Within DFT-r2SCAN, Co2VGa (No. 225) is found to have an energy required to separate the solid into free neutral atoms of 4.54 eV per atom.